Computed values

crystal, space group, system, lab value, theory, result
B₃Al₂As₅, C2, -, -, MACE-MPA-0 (machine-learned potential), G_H 41.49 GPa; Hill-averaged Young's modulus 106.8 GPa; Poisson's ratio (Voigt–Reuss–Hill average) 0.286; Vickers hardness H_V from an empirical formula 6.265 GPa; longitudinal acoustic velocity (polycrystalline average) 5.603 km s⁻¹; transverse sound velocity v_t of the polycrystalline aggregate 3.065 km s⁻¹
In₅PSb₄, R3m, -, -, PET-OMat-S (machine-learned potential), G_H 18.26 GPa; Hill-averaged Young's modulus 47.51 GPa; elastic stiffness constant C11 67.97 GPa; elastic stiffness constant C12 28.78 GPa; elastic stiffness constant C13 21.08 GPa; elastic stiffness constant C33 80.07 GPa
Nb₄C₃N, Pm-3m, -, -, PET-MAD-S 1.6 (machine-learned potential), G_H 115.0 GPa; Hill-averaged Young's modulus 298.0 GPa; elastic stiffness constant C11 528.3 GPa; elastic stiffness constant C12 101.2 GPa; elastic stiffness constant C44 73.97 GPa
Mo₄Ag, Fmmm, -, -, EAM (force field), G_H 87.36 GPa; Hill-averaged Young's modulus 228.4 GPa
HfNb₂TiC₄, R3m, -, -, PET-OMat-S (machine-learned potential), G_H 168.6 GPa; Hill-averaged Young's modulus 415.6 GPa; elastic stiffness constant C11 477.1 GPa; elastic stiffness constant C12 142.1 GPa; elastic stiffness constant C13 159.6 GPa; elastic stiffness constant C33 451.0 GPa
2H-SiC, P63mc, started as wurtzite, "SiC (phase not stated): shear modulus 200 GPa (ceramic); SiC (α (6H), P63mc): Young's modulus 450 GPa", SevenNet-l3i5+D3(BJ) (machine-learned potential), G_H 122.7 GPa; Hill-averaged Young's modulus 311.1 GPa; elastic stiffness constant C11 401.4 GPa; elastic stiffness constant C12 161.8 GPa; elastic stiffness constant C13 103.9 GPa; elastic stiffness constant C33 469.3 GPa
VW4GeSi9, I4mm, -, -, MACE-MPA-0 (machine-learned potential), G_H 171.6 GPa; Hill-averaged Young's modulus 423.2 GPa; elastic stiffness constant C11 457.3 GPa; elastic stiffness constant C12 180.8 GPa; elastic stiffness constant C13 138.4 GPa; elastic stiffness constant C33 551.9 GPa
MnFe₄Pt₂Ni₃, P4mm, -, -, PET-OMat-S (machine-learned potential), G_H 87.80 GPa; Hill-averaged Young's modulus 227.0 GPa; elastic stiffness constant C11 321.3 GPa; elastic stiffness constant C12 53.02 GPa; elastic stiffness constant C13 157.0 GPa; elastic stiffness constant C33 278.5 GPa
Hg₅Se₂Te₃, I-4m2, -, -, Stillinger-Weber (force field), G_H 15.75 GPa; Hill-averaged Young's modulus 42.37 GPa; elastic stiffness constant C11 68.41 GPa; elastic stiffness constant C12 30.58 GPa; elastic stiffness constant C13 37.91 GPa; elastic stiffness constant C33 61.28 GPa
Ga₅NP₄, R3m, -, -, MACE-MPA-0 (machine-learned potential), G_H 39.03 GPa; Hill-averaged Young's modulus 101.1 GPa; elastic stiffness constant C11 134.5 GPa; elastic stiffness constant C12 58.94 GPa; elastic stiffness constant C13 47.86 GPa; elastic stiffness constant C33 160.3 GPa
Mo₂S₃Te, Imm2, -, -, SevenNet-0+D3(BJ) (machine-learned potential), G_H 16.73 GPa; Hill-averaged Young's modulus 45.82 GPa; Poisson's ratio (Voigt–Reuss–Hill average) 0.369
Y₃ScIn₄B₄N₁₂, P3m1, -, -, GGA-PBEsol, G_H 48.08 GPa; Hill-averaged Young's modulus 121.5 GPa; elastic stiffness constant C11 196.9 GPa; elastic stiffness constant C12 70.92 GPa; elastic stiffness constant C13 51.48 GPa
TiTaCo2Al8, Imm2, -, -, PET-OMat-S (machine-learned potential), G_H 54.47 GPa; Hill-averaged Young's modulus 142.5 GPa; Poisson's ratio (Voigt–Reuss–Hill average) 0.308; longitudinal acoustic velocity (polycrystalline average) 6.068 km s⁻¹; transverse sound velocity v_t of the polycrystalline aggregate 3.197 km s⁻¹; Debye temperature Θ_D from the average sound velocity 435.4 K
Ga₂AlN₃, P3m1, -, -, DFT-LDA, G_H 114.9 GPa; Hill-averaged Young's modulus 290.5 GPa; elastic stiffness constant C11 396.1 GPa; elastic stiffness constant C12 127.7 GPa; elastic stiffness constant C13 92.87 GPa
Ta3NbC2N2, P3m1, -, -, PET-OMat-S (machine-learned potential), G_H 39.39 GPa; Hill-averaged Young's modulus 111.6 GPa; elastic stiffness constant C11 267.4 GPa; elastic stiffness constant C12 177.6 GPa; elastic stiffness constant C13 202.5 GPa; elastic stiffness constant C33 325.0 GPa
TaCrC2, R-3m, -, -, SevenNet-l3i5 (machine-learned potential), G_H 132.3 GPa; Hill-averaged Young's modulus 347.2 GPa; elastic stiffness constant C11 503.4 GPa; elastic stiffness constant C12 247.8 GPa; elastic stiffness constant C13 216.7 GPa; elastic stiffness constant C33 427.7 GPa